With r²SCAN ΔSCF on r²SCAN+rVV10 geometries, we obtain for an O atom (in O3; bonded to 2 O) of reacted O3 (turned into CH3O3 (with CH3 from the slab, on Si)) on amorphous SiO2 terminated with 2.1 OSiMe3 and 2.1 OH per nm² (coverage 0.69 per nm²) (remark: its lab check passed, but had no case like this; one small patch, and a learned potential made the glass; the surface is metastable, as it has a lower form; other products may be lower; less sure, as electrons probably drifted into a level that the hole pulls down) an O 1s BE (vs. E_vac of the adsorbate-free surface, one-point calibration to experiment) of 539.62 eV, a XPS chemical shift of O 1s from the substrate component of 2.04 eV and a core-hole screening contribution to the O 1s BE shift relative to the substrate signal of -0.40 eV.

Calculations on a surface O atom (bonded to 2 Hf; 3.5 Å below the adsorbate-free surface's top heavy atom) beside intact adsorbed AlMe2(OiPr) on fluorinated (-111) surface of monoclinic HfO2 with 18.3 F atoms per nm² (coverage 0.76 per nm²) with HSE06 ΔSCF on r²SCAN+rVV10 geometries (remark: its lab check passed, but had no case like this; the surface is metastable, as it has a lower form; a bond of the surface opens) yield an O 1s BE (vs. E_vac of the adsorbate-free surface, one-point calibration to experiment) of 536.91 eV and a XPS chemical shift of O 1s from the substrate component of -1.04 eV.

Calculations on a surface O atom (bonded to H and Zn; accepting 2 H bonds from O; 0.6 Å above the adsorbate-free surface's top heavy atom) beside intact adsorbed H2O on hydroxyl-terminated wurtzite ZnO(0001) with bridging OH at a surface density of 5.6 nm⁻² (coverage 0.92 per nm²) with HSE06 ΔSCF on r²SCAN+rVV10 geometries (remark: the slab has an unscreened polarization field; the slab's own field lowers the top's lines by roughly 0.2 eV against the substrate's; a bond of the surface opens) yield an O 1s BE (vs. E_vac of the adsorbate-free surface, one-point calibration to experiment) of 534.15 eV and a XPS chemical shift of O 1s from the substrate component of 1.03 eV.

With PBEsol ΔSCF on r²SCAN+rVV10 geometries, we obtain for an O atom (bonded to Ru, and to Ti of the surface; one of 2 alike) of intact adsorbed RuO4 on bare anatase TiO2(101) (coverage 0.86 per nm²) (remark: its lab check passed, but had no case like this; less sure, as electrons probably drifted into a level that the hole pulls down) an O 1s BE (vs. E_vac of the adsorbate-free surface, one-point calibration to experiment) of 537.99 eV and a XPS chemical shift of O 1s from the substrate component of 2.32 eV.

With r²SCAN ΔSCF on r²SCAN+rVV10 geometries, we obtain for a surface O atom (bonded to 2 Al, and to Zr of the adsorbate; 0.2 Å above the adsorbate-free surface's top heavy atom; one of 2 alike) beside reacted ZrCl4 (split into Cl3Zr (on Al and O) and Cl (on Al)) on bare a-Al2O3 surface (coverage 0.90 per nm²) (remark: its lab check passed, but had no case like this; one small patch, and a learned potential made the glass; other products may be lower) an O 1s BE (vs. E_vac of the adsorbate-free surface, one-point calibration to experiment) of 537.22 eV, a XPS chemical shift of O 1s from the substrate component of 0.35 eV, an O 1s core-level shift excluding final-state screening, relative to the same line of the substrate of 0.66 eV and a core-hole screening contribution to the O 1s BE shift relative to the substrate signal of -0.31 eV.

Calculations on an O atom (in CH3O3S; bonded to S, and to Ga of the surface) of the adsorbed product of the step OH* + MeSO3H → O3SMe* + H2O on hydroxylated β-Ga2O3(010) surface with 5.8 terminal and 5.8 bridging OH groups per nm² (coverage 0.73 per nm²) with HSE06 ΔSCF on r²SCAN+rVV10 geometries (remark: its lab check passed, but had no case like this; the product may have lower forms) yield an O 1s BE (vs. E_vac of the adsorbate-free surface, one-point calibration to experiment) of 537.34 eV and a XPS chemical shift of O 1s from the substrate component of 1.59 eV.

Calculations on a surface O atom (bonded to H and Ga, and to Ti of the adsorbate; donating an H bond to O; 1.4 Å below the adsorbate-free surface's top heavy atom) beside the adsorbed product of the step O-Ti(OiPr)3* + H2O → O-Ti(OH)(OiPr)2* + iPrOH (earlier: Ti(OiPr)4 binds at O-H and loses OiPr as iPrOH) on amorphous InGaZnO4 with 6.9 OH per nm² (coverage 0.86 per nm²) with PBEsol ΔSCF on r²SCAN+rVV10 geometries (remark: its lab check passed, but had no case like this; one small patch, and a learned potential made the glass; the surface is metastable, as it has a lower form; the product may have lower forms) yield an O 1s BE (vs. E_vac of the adsorbate-free surface, one-point calibration to experiment) of 536.09 eV and a XPS chemical shift of O 1s from the substrate component of 1.45 eV.

With PBEsol ΔSCF on r²SCAN+rVV10 geometries, we obtain for an O atom (in CO; bonded to C) of reacted W(CO)6 (split into C5O5W (on Cu) and CO (on Cu)) on bare Cu(100) (coverage 0.99 per nm²) (remark: its lab check passed, but had no case like this; other products may be lower) a BE(O 1s) relative to the Fermi edge with single-line experimental calibration of 530.87 eV.